Calculated properties

free pair of neutral silicon and tellurium atoms, lowest electronic state found, relative to the separated-atom limit by scalar-relativistic r2SCAN (remark: not checked against measurements) → interaction energy ΔE_int at 2 Å -3.544 eV
free pair of neutral beryllium and germanium atoms, lowest electronic state found, relative to the separated-atom limit by scalar-relativistic PBE0 (remark: not checked against measurements) → interaction energy ΔE_int at 0.8 Å 62.03 eV, interaction energy ΔE_int at 0.9 Å 40.56 eV, interaction energy ΔE_int at 1 Å 27.42 eV, interaction energy ΔE_int at 1.1 Å 18.91 eV, interaction energy ΔE_int at 1.2 Å 12.89 eV, interaction energy ΔE_int at 1.3 Å 8.530 eV
free pair of neutral potassium and yttrium atoms, lowest electronic state found, relative to the separated-atom limit by scalar-relativistic ωB97M-V (remark: not checked against measurements) → interaction energy ΔE_int at 2 Å 4.594 eV, interaction energy ΔE_int at 2.2 Å 2.448 eV, interaction energy ΔE_int at 2.4 Å 1.359 eV, interaction energy ΔE_int at 2.6 Å 0.770 eV, interaction energy ΔE_int at 2.8 Å 0.432 eV, interaction energy ΔE_int at 3 Å 0.245 eV
free pair of neutral magnesium and zirconium atoms, lowest electronic state found, relative to the separated-atom limit by scalar-relativistic Hartree-Fock (remark: not checked against measurements) → interaction energy ΔE_int at 0.2 Å 9062.7 eV, interaction energy ΔE_int at 0.25 Å 5620.5 eV, interaction energy ΔE_int at 0.3 Å 3661.8 eV, interaction energy ΔE_int at 0.35 Å 2507.9 eV, interaction energy ΔE_int at 0.4 Å 1796.4 eV, interaction energy ΔE_int at 0.45 Å 1329.6 eV
free pair of neutral fluorine and yttrium atoms, lowest electronic state found, relative to the separated-atom limit by scalar-relativistic LDA (remark: not checked against measurements) → interaction energy ΔE_int at 1 Å 45.55 eV, interaction energy ΔE_int at 1.1 Å 25.54 eV, interaction energy ΔE_int at 1.2 Å 12.91 eV, interaction energy ΔE_int at 1.3 Å 4.654 eV, interaction energy ΔE_int at 1.4 Å -0.751 eV, interaction energy ΔE_int at 1.5 Å -4.196 eV
free pair of neutral lutetium and bismuth atoms, lowest electronic state found, relative to the separated-atom limit by scalar-relativistic MP2 (remark: not checked against measurements; lacks spin-orbit coupling, which matters here) → interaction energy ΔE_int at 1.2 Å 144.3 eV, interaction energy ΔE_int at 1.3 Å 96.18 eV, interaction energy ΔE_int at 1.4 Å 63.96 eV, interaction energy ΔE_int at 1.5 Å 42.37 eV, interaction energy ΔE_int at 1.6 Å 27.90 eV, interaction energy ΔE_int at 1.8 Å 11.40 eV
free pair of neutral silicon and hafnium atoms, lowest electronic state found, relative to the separated-atom limit by scalar-relativistic Hartree-Fock (remark: not checked against measurements; lacks spin-orbit coupling, which matters here) → interaction energy ΔE_int at 1.5 Å 15.11 eV, interaction energy ΔE_int at 1.6 Å 9.824 eV, interaction energy ΔE_int at 1.8 Å 3.778 eV, interaction energy ΔE_int at 2 Å 1.010 eV, interaction energy ΔE_int at 2.2 Å -0.544 eV
free pair of neutral arsenic and yttrium atoms, lowest electronic state found, relative to the separated-atom limit by scalar-relativistic LDA (remark: not checked against measurements) → interaction energy ΔE_int at 2.2 Å -3.684 eV
free pair of neutral manganese and cesium atoms, lowest electronic state found, relative to the separated-atom limit by scalar-relativistic MP2 (remark: not checked against measurements) → interaction energy ΔE_int at 0.4 Å 4049.8 eV, interaction energy ΔE_int at 0.45 Å 2906.4 eV, interaction energy ΔE_int at 0.5 Å 2084.8 eV, interaction energy ΔE_int at 0.6 Å 1125.1 eV, interaction energy ΔE_int at 0.7 Å 660.0 eV, interaction energy ΔE_int at 0.8 Å 412.4 eV
free pair of neutral calcium and iron atoms, lowest electronic state found, relative to the separated-atom limit by scalar-relativistic r2SCAN (remark: not checked against measurements) → interaction energy ΔE_int at 0.5 Å 990.4 eV, interaction energy ΔE_int at 0.6 Å 529.8 eV, interaction energy ΔE_int at 0.7 Å 285.3 eV, interaction energy ΔE_int at 0.8 Å 161.8 eV, interaction energy ΔE_int at 0.9 Å 95.97 eV, interaction energy ΔE_int at 1 Å 58.53 eV
free pair of neutral sodium and thallium atoms, lowest electronic state found, relative to the separated-atom limit by scalar-relativistic MP2 (remark: not checked against measurements) → interaction energy ΔE_int at 0.5 Å 1361.7 eV
free pair of neutral neon and iodine atoms, lowest electronic state found, relative to the separated-atom limit by scalar-relativistic r2SCAN (remark: not checked against measurements) → interaction energy ΔE_int at 3 Å 0.021 eV
free pair of neutral lithium and indium atoms, lowest electronic state found, relative to the separated-atom limit by scalar-relativistic Hartree-Fock (remark: not checked against measurements) → interaction energy ΔE_int at 1.4 Å 8.138 eV, interaction energy ΔE_int at 1.5 Å 5.927 eV, interaction energy ΔE_int at 1.6 Å 4.340 eV, interaction energy ΔE_int at 1.8 Å 2.343 eV, interaction energy ΔE_int at 2 Å 1.166 eV, interaction energy ΔE_int at 2.2 Å 0.341 eV
free pair of neutral neon and nickel atoms, lowest electronic state found, relative to the separated-atom limit by scalar-relativistic MP2 (remark: not checked against measurements) → interaction energy ΔE_int at 0.45 Å 745.7 eV, interaction energy ΔE_int at 0.5 Å 536.8 eV, interaction energy ΔE_int at 0.6 Å 297.6 eV, interaction energy ΔE_int at 0.7 Å 177.0 eV, interaction energy ΔE_int at 0.8 Å 109.4 eV, interaction energy ΔE_int at 0.9 Å 67.47 eV
free pair of neutral gallium and tantalum atoms, lowest electronic state found, relative to the separated-atom limit by scalar-relativistic MP2 (remark: not checked against measurements; lacks spin-orbit coupling, which matters here) → interaction energy ΔE_int at 1 Å 166.1 eV, interaction energy ΔE_int at 1.1 Å 104.5 eV, interaction energy ΔE_int at 1.2 Å 66.50 eV, interaction energy ΔE_int at 1.3 Å 42.83 eV, interaction energy ΔE_int at 1.4 Å 27.58 eV, interaction energy ΔE_int at 1.5 Å 17.68 eV
free pair of neutral copper and technetium atoms, lowest electronic state found, relative to the separated-atom limit by scalar-relativistic ωB97M-V (remark: not checked against measurements) → interaction energy ΔE_int at 0.7 Å 562.4 eV, interaction energy ΔE_int at 0.8 Å 322.8 eV, interaction energy ΔE_int at 0.9 Å 193.8 eV, interaction energy ΔE_int at 1 Å 119.3 eV, interaction energy ΔE_int at 1.1 Å 74.26 eV, interaction energy ΔE_int at 1.2 Å 46.46 eV
free pair of neutral silicon and tungsten atoms, lowest electronic state found, relative to the separated-atom limit by scalar-relativistic CCSD(T) (remark: not checked against measurements; lacks spin-orbit coupling, which matters here) → interaction energy ΔE_int at 1.6 Å 5.992 eV, interaction energy ΔE_int at 2 Å -2.147 eV, interaction energy ΔE_int at 2.2 Å -2.815 eV
free pair of neutral helium and magnesium atoms, lowest electronic state found, relative to the separated-atom limit by scalar-relativistic CCSD(T) (remark: not checked against measurements) → interaction energy ΔE_int at 1.2 Å 4.990 eV, interaction energy ΔE_int at 1.3 Å 3.557 eV, interaction energy ΔE_int at 1.4 Å 2.632 eV, interaction energy ΔE_int at 1.5 Å 2.018 eV, interaction energy ΔE_int at 1.6 Å 1.594 eV, interaction energy ΔE_int at 1.8 Å 1.054 eV
an isolated pair of neutral Y and Pt atoms, lowest electronic state found, relative to the separate atoms by scalar-relativistic r2SCAN (remark: not checked against measurements; lacks spin-orbit coupling, which matters here) → interaction energy ΔE_int at 1.1 Å 145.2 eV, interaction energy ΔE_int at 1.2 Å 89.04 eV, interaction energy ΔE_int at 1.3 Å 54.01 eV, interaction energy ΔE_int at 1.4 Å 31.82 eV, interaction energy ΔE_int at 1.5 Å 17.59 eV, interaction energy ΔE_int at 1.6 Å 8.531 eV
free pair of neutral cobalt and germanium atoms, lowest electronic state found, relative to the separated-atom limit by scalar-relativistic ωB97M-V (remark: not checked against measurements) → interaction energy ΔE_int at 2 Å -1.433 eV
an isolated pair of neutral Si and Se atoms, lowest electronic state found, relative to the separate atoms by scalar-relativistic CCSD(T) (remark: not checked against measurements) → interaction energy ΔE_int at 1.8 Å -4.126 eV, interaction energy ΔE_int at 2 Å -5.371 eV
free pair of neutral boron and silver atoms, lowest electronic state found, relative to the separated-atom limit by scalar-relativistic Hartree-Fock (remark: not checked against measurements) → interaction energy ΔE_int at 1.5 Å 3.715 eV, interaction energy ΔE_int at 1.6 Å 2.229 eV, interaction energy ΔE_int at 1.8 Å 0.512 eV
an isolated pair of neutral P and Tc atoms, lowest electronic state found, relative to the separate atoms by scalar-relativistic LDA (remark: not checked against measurements) → interaction energy ΔE_int at 1.8 Å -3.977 eV, interaction energy ΔE_int at 2 Å -4.956 eV
an isolated pair of neutral Al and Os atoms, lowest electronic state found, relative to the separate atoms by scalar-relativistic Hartree-Fock (remark: not checked against measurements; lacks spin-orbit coupling, which matters here) → interaction energy ΔE_int at 0.9 Å 182.8 eV, interaction energy ΔE_int at 1 Å 116.0 eV, interaction energy ΔE_int at 1.1 Å 74.30 eV, interaction energy ΔE_int at 1.2 Å 48.60 eV, interaction energy ΔE_int at 1.3 Å 31.97 eV, interaction energy ΔE_int at 1.4 Å 20.92 eV